Calculated properties

[DFT-HSE06] near-interfacial Ag_i defect in an a-HfO₂/a-InGaZn₄O₇ stack, 3.7 Å from interface 2 on the a-InGaZn₄O₇ side, q = +5: 4 O neighbours, q = +1: 3 O + 3 Zn neighbours (remark: one site in one model; a metastable level; the glass itself may hold the carrier; includes a wider rearrangement of the stack; involves a charge at which the stack's own anions bond to each other; the defect moves or rebonds away from this site; its depth differs with its charge; includes rebonding): charge transition level above the a-InGaZn₄O₇ VBM for +4 → +3, at the fixed geometry of the initial charge state = 1.88 eV, structural relaxation energy after vertical charging, q = +4 to q = +3 = 1.07 eV, ΔQ (+4/+3) = 4.6 amu^½ Å